When the transformation of S(O)2(OH)(OOH) plus GeH2(GeH3)2 into H2SO4 plus GeH2(GeH3)(OGeH3) under aqueous conditions (1 molar in pure water, molecules treated as undissociated, explicit solvent omitted) is calculated with r2SCAN-D4/SMD//B3LYP-D4 (remark: checked against only a few measurements), the free energy of reaction ΔGr (T = 25 °C) is -349.1 kJ mol⁻¹.

We ran DLPNO-CCSD(T)/CBS//B3LYP-D4 plus ωB97M-V/SMD solvation on the transformation of NH3 plus SiH2(SiH3)2 into SiH(NH2)(SiH3)2 plus H2 under aqueous conditions (1 molar in pure water, molecules treated as undissociated, explicit solvent omitted) (remark: checked against only a few measurements) and found that its free energy of reaction ΔGr (T = 25 °C) is -4.2 kJ mol⁻¹.

When the transformation of HCl plus Te(GeH3)(GeH2OH) into TeH(GeH3) plus GeH2Cl(OH) under aqueous conditions (1 molar in pure water, molecules treated as undissociated, explicit solvent omitted) is calculated with DLPNO-CCSD(T)/CBS//B3LYP-D4 plus ωB97M-V/SMD solvation (remark: checked against only a few measurements), the free energy of reaction ΔGr (T = 25 °C) is -16.9 kJ mol⁻¹.

We ran r2SCAN-D4/SMD//B3LYP-D4 on the transformation of CH3C(O)OOH plus SiH3F into CH3COOH plus SiH2F(OH) under aqueous conditions (1 molar in pure water, molecules treated as undissociated, explicit solvent omitted) (remark: checked against only a few measurements) and found that its free energy of reaction ΔGr (T = 25 °C) is -434.2 kJ mol⁻¹.

When the reaction CH3COOH + Si(OH)(OSiH3)3 → Si(OSiH3)3(OC(O)(CH3)) + H2O in aqueous solution (1 molar in pure water, molecules treated as undissociated, explicit solvent omitted) is calculated with LC-ωPBE-D3(BJ)/SMD//B3LYP-D4 (remark: checked against only a few measurements), the free energy of reaction ΔGr (T = 25 °C) is 22.1 kJ mol⁻¹.

We ran PBE0-D3(BJ)/SMD//B3LYP-D4 on the aqueous reaction HF + Si(OH)3(OBF2) → BF3 + Si(OH)4 (undissociated molecules at 1 mol/L in pure water, no explicit solvent) (remark: ωB97M-V favors borates' fluorination far too much, to judge by measurements; the continuum hydrates HF too weakly) and found that its free energy of reaction ΔGr (T = 25 °C) is -12.0 kJ mol⁻¹.

When the aqueous reaction HF + SiH(SiH3)2(OSiH3) → SiF(SiH3)2(OSiH3) + H2 (undissociated molecules at 1 mol/L in pure water, no explicit solvent) is calculated with r2SCAN-D4/SMD//B3LYP-D4 (remark: checked against only a few measurements; the continuum hydrates HF too weakly), the free energy of reaction ΔGr (T = 25 °C) is -110.8 kJ mol⁻¹.

We ran r2SCAN-D4/SMD//B3LYP-D4 on HF + Ga(OH)2(OGaF2(H2O))(H2O) = GaF3(H2O) + Ga(OH)3(H2O) (aqueous, left to right) (1 molar in pure water, molecules treated as undissociated, explicit solvent omitted) (remark: checked against only a few measurements; the continuum hydrates HF too weakly) and found that its free energy of reaction ΔGr (T = 25 °C) is 7.3 kJ mol⁻¹.

We ran ωB97M-V/SMD//B3LYP-D4 on the transformation of H2O2 plus Si(OH)(AsH2)(SiH3)2 into H2O plus Si(OH)(AsH2)(SiH3)(OSiH3) under aqueous conditions (1 molar in pure water, molecules treated as undissociated, explicit solvent omitted) (remark: checked against only a few measurements) and found that its free energy of reaction ΔGr (T = 25 °C) is -522.8 kJ mol⁻¹ and its electronic energy change of the reaction is -540.4 kJ mol⁻¹.

When the aqueous reaction SiHF2(SiH3) + H2O2 → SiHF2(OSiH3) + H2O (undissociated molecules at 1 mol/L in pure water, no explicit solvent) is calculated with r2SCAN-D4/SMD//B3LYP-D4 (remark: checked against only a few measurements), the free energy of reaction ΔGr (T = 25 °C) is -542.3 kJ mol⁻¹.

We ran r2SCAN-D4/SMD//B3LYP-D4 on the reaction of H2SO4 with Si(OH)4 in aqueous solution to form H2O and Si(OH)3(OS(O)2(OH)) (1 molar in pure water, molecules treated as undissociated, explicit solvent omitted) (remark: checked against only a few measurements) and found that its free energy of reaction ΔGr (T = 25 °C) is 15.1 kJ mol⁻¹.

When the aqueous reaction Si(OH)2(OSiH3)(CH2CH2CH2NH2) + H2O → Si(OH)3(CH2CH2CH2NH2) + SiH3(OH) (undissociated molecules at 1 mol/L in pure water, no explicit solvent) is calculated with LC-ωPBE-D3(BJ)/SMD//B3LYP-D4 (remark: checked against only a few measurements), the free energy of reaction ΔGr (T = 25 °C) is 11.6 kJ mol⁻¹.